{"compound": "monoclinic Nb2TaCN2", "space_group": "Cm", "method": "SevenNet-l3i5 (machine-learned potential)", "atomic volume [Å3/atom]": 11.2}